First-principles data

When V3Ru2Ga2 in R-3m is calculated with r2SCAN meta-GGA, the lattice parameter along the a axis is 4.240 Å, the c lattice constant is 18.23 Å, the volumetric mass density is 8.678 g/cm3, the mean nearest-neighbor separation is 2.503 Å and the shortest interatomic distance is 2.434 Å.
We ran DFT (PBEsol) on La5Ru2Sn in Fmmm and found that its lattice parameter along the a axis is 11.18 Å, its unit-cell parameter b is 11.18 Å and its c lattice constant is 14.00 Å.
When Si substituting for Ge in UCu2Ge2 in I4/mmm (1 in 10) is calculated with DFT (PBEsol), the lattice parameter along the a axis is 3.964 Å, the c lattice constant is 10.25 Å, the average distance from the impurity site to the 5 nearest atoms is 2.345 Å and the ΔV_atom/V_atom is -0.686 %.
We ran r²SCAN+rVV10 on InSiTe₃ in P-31m, no. 162 and found that its lattice parameter along the a axis is 7.092 Å and its c lattice constant is 7.231 Å.